DD-RSH-CAM gives Li on Zn's site in ZnTe (space group F-43m) a distance from the Li atom to its nearest neighbour, Te (charge -1) of 2.59 Å and a displacement of the Li atom from the lattice site (charge -1) of 0.07 Å.